When BaLu2O4 (Pnma) is calculated with a fit to the RPA's screening (on r2SCAN's bands), the inverse screening length is 1.44 Å⁻¹.